First-principles data

## Ga2In2Se3Te (Pm, monoclinic), freestanding sheet, 1L
PET-MAD-S 1.6+D3(BJ) (machine-learned potential) results
heat of formation: -0.53 eV/atom